Calculations on the Σ9 (114)[1-10] symmetric tilt grain boundary in bcc Mo (extension normal to the interface at 0 K, in-plane cell vectors frozen, 36-site bicrystal, minimum width 4.5 Å, interfaces 14 Å apart, 450 eV kinetic energy cutoff, strain relative to the solute-free bicrystal length, tensile stress positive) with DFT-r2SCAN yield a tensile stress at 0% strain of 0.1 GPa, a tensile stress at 3% strain of 9.8 GPa, a tensile stress at 6% strain of 17.8 GPa, a tensile stress at 9% strain of 23.9 GPa and a tensile stress at 12% strain of 27.4 GPa.
With RPBE, we obtain for an fcc Cu bicrystal with substitutional Se at its Σ5 (310)[001] symmetric tilt boundary (GB doped with 1 Se per 0.20 nm², tension along z (GB normal) at 0 K, εxx = εyy = 0, 40-site bicrystal, min. width 3.6 Å, inter-GB distance 12 Å, εzz referred to the undoped bicrystal length, σzz > 0 for tension) (remark: not fully relaxed) a tensile stress at 12.75% strain of 5.8 GPa, a tensile stress at 13.5% strain of 5.2 GPa and a tensile stress at 15% strain of 3.2 GPa.
Calculations on the Σ = 3 (111) symmetric tilt boundary about [11̄0] in bcc tungsten decorated with interstitial boron (GB doped with 1 B per 0.17 nm², tension along z (GB normal) at 0 K, εxx = εyy = 0, 30-site bicrystal, min. width 4.5 Å, inter-GB distance 14 Å, εzz referred to the undoped bicrystal length, σzz > 0 for tension) with RPBE yield a tensile stress at 0% strain of -6.1 GPa, a tensile stress at 3% strain of 7.4 GPa, a tensile stress at 6% strain of 17.8 GPa, a tensile stress at 9% strain of 25.3 GPa, a tensile stress at 12% strain of 30.8 GPa and a tensile stress at 15% strain of 35.0 GPa.
With DFT-r2SCAN, we obtain for a perfect crystal of hcp Ru (strained in tension perpendicular to (101̄2) at 0 K, lateral lattice vectors frozen, shear not allowed, minimal cell and hence no slip, tensile stress > 0) a tensile stress at 14.25% strain of 40.7 GPa, a tensile stress at 15% strain of 40.3 GPa, a tensile stress at 18% strain of 38.5 GPa and a tensile stress at 21% strain of 37.7 GPa.
Calculations on the Σ11 (113)[1-10] symmetric tilt grain boundary in fcc Ir (extension normal to the interface at 0 K, in-plane cell vectors frozen, 22-site bicrystal, minimum width 2.7 Å, interfaces 13 Å apart, 450 eV kinetic energy cutoff, strain relative to the solute-free bicrystal length, tensile stress positive) with DFT-r2SCAN yield a tensile stress at 0% strain of 0.3 GPa, a tensile stress at 3% strain of 17.4 GPa, a tensile stress at 6% strain of 30.0 GPa, a tensile stress at 7.5% strain of 34.7 GPa and a tensile stress at 8.25% strain of 36.6 GPa.